Computed values

Crystal; Symmetry; Case; Functional; Result
cubic InPd2Pr; Fm-3m; cell parameters taken from PrAg2In; GGA-PBEsol; "mean nearest-neighbour distance 3.037 Å; average distance from the Pd site to its 8 nearest neighbors 3.037 Å"
orthorhombic InAgTeS; I2_12_12_1; +2% axial strain along [100] at fixed cross-section; r²SCAN; "mean nearest-neighbour distance 2.617 Å; shortest bond length from Te to its first coordination sphere 2.790 Å; longest Te–X distance (X = first-shell neighbor) 2.818 Å"
rhombohedral Ga4NiRu3; R-3m; cell parameters taken from Ru3PtGa4; r²SCAN; "mean nearest-neighbour distance 2.575 Å; average distance from the Ni site to its 14 nearest neighbors 2.766 Å"
monoclinic Sn2ZnLa; P2_1/m; cell parameters taken from LaZnGe2; GGA-PBEsol; "mean nearest-neighbour distance 2.583 Å; Sn-site bond distance averaged over the first neighbor shell 2.576 Å"